Computed values

At the rev-vdW-DF2 level, the reaction Co(iPr-amd)2(g) + 2 SiH2Cl2(g) → CoSi2(s) + 2 CH3CCH(g) + 4 CH3CN(g) + C2H4(g) + 5 H2(g) + 4 HCl(g) (iPr-amd: N,N'-diisopropylacetamidinate) (remark: this method missed its lab check, putting depositions too far uphill) shows a ΔE_el for the reaction of 11.77 eV, a ΔG_rxn (200 °C, each gas at 1 bar) of 0.87 eV, a ΔG_rxn (300 °C, each gas at 1 bar) of -1.04 eV and a ΔG_rxn (400 °C, each gas at 1 bar) of -2.95 eV.

At the rev-vdW-DF2 level, the reaction NiCp(NO)(g) + Si2H6(g) → NiSi2(s) + 1/3 CpH(g) + 2/3 C2H2(g) + HCN(g) + CO(g) + 10/3 H2(g) (remark: this method missed its lab check, putting depositions too far uphill) shows a ΔE_el for the reaction of 0.23 eV, a ΔG_rxn (200 °C, each gas at 1 bar) of -2.81 eV, a ΔG_rxn (300 °C, each gas at 1 bar) of -3.37 eV and a ΔG_rxn (400 °C, each gas at 1 bar) of -3.93 eV.

At the optB88-vdW//rev-vdW-DF2 level, the reaction Co(CO)3(NO)(g) + 3/2 Al(CH3)2Cl(g) → CoAl(s) + 1/2 AlCl3(g) + HCN(g) + 4 CO(g) + 2 H2(g) + CH4(g) (remark: this method missed its lab check, putting depositions too far uphill) shows a ΔE_el for the reaction of 2.63 eV, a ΔG_rxn (200 °C, each gas at 1 bar) of -1.38 eV, a ΔG_rxn (300 °C, each gas at 1 bar) of -2.09 eV and a ΔG_rxn (400 °C, each gas at 1 bar) of -2.80 eV.

According to r²SCAN+rVV10//rev-vdW-DF2, the reaction Rh(EtCp)(cod)(g) + 9/4 CH3OH(g) → Rh(s) + 15/2 C2H4(g) + 9/4 CO(g) (cod: 1,5-cyclooctadiene) (remark: this method missed its lab check, putting depositions too far uphill) has a ΔE_el for the reaction of 6.80 eV, a ΔG_rxn (200 °C, each gas at 1 bar) of 0.81 eV, a ΔG_rxn (300 °C, each gas at 1 bar) of -0.29 eV and a ΔG_rxn (400 °C, each gas at 1 bar) of -1.39 eV.

At the RPBE//rev-vdW-DF2 level, the balanced reaction Ru(CH2CHCHCH2)(CO)3(g) + 4 O2(g) ⟶ Ru(s) + 3 H2(g) + 3 CO(g) + 4 CO2(g) (remark: this method missed its lab check, putting depositions too far uphill) shows a ΔE_el for the reaction of -13.44 eV, a ΔG_rxn (200 °C, each gas at 1 bar) of -16.99 eV, a ΔG_rxn (300 °C, each gas at 1 bar) of -17.61 eV and a ΔG_rxn (400 °C, each gas at 1 bar) of -18.23 eV.

According to optB88-vdW//rev-vdW-DF2, the reaction TiBr4(g) + 8 SiH3Cl(g) → TiSi2(s) + 2 SiBr2(g) + 4 SiCl2(g) + 12 H2(g) (remark: this method missed its lab check, putting depositions too far uphill) has a ΔE_el for the reaction of 8.21 eV, a ΔG_rxn (200 °C, each gas at 1 bar) of 2.32 eV, a ΔG_rxn (300 °C, each gas at 1 bar) of 1.24 eV and a ΔG_rxn (400 °C, each gas at 1 bar) of 0.14 eV.

At the RPBE//rev-vdW-DF2 level, the reaction MoCl4(gas) + 4/3 NH3(gas) ⟶ Mo(solid) + 2/3 N2(gas) + 4 HCl(gas) (remark: this method missed its lab check, putting depositions too far uphill) shows a ΔE_el for the reaction of 1.76 eV, a ΔG_rxn (200 °C, each gas at 1 bar) of 0.06 eV, a ΔG_rxn (300 °C, each gas at 1 bar) of -0.22 eV and a ΔG_rxn (400 °C, each gas at 1 bar) of -0.50 eV.

According to r²SCAN+rVV10//rev-vdW-DF2, the reaction TiBr4(g) + 7/2 [AlCl3]2(g) + 13/2 H2(g) → Al3Ti(s) + 4 AlBrCl2(g) + 13 HCl(g) (remark: this method missed its lab check, putting depositions too far uphill) has a ΔE_el for the reaction of 17.80 eV, a ΔG_rxn (200 °C, each gas at 1 bar) of 13.13 eV, a ΔG_rxn (300 °C, each gas at 1 bar) of 12.20 eV and a ΔG_rxn (400 °C, each gas at 1 bar) of 11.28 eV.